DFT results

Crystal & Space group & Case & Theory & Minimum optical phonon frequency ω$_{min}$ at the Γ point (imaginary modes negative) [cm-1] \\
\hline
Sn3TeSe8 & R-3m & +1.5% shear strain between [11-20] and [0001] & rVV10 & 45.81 \\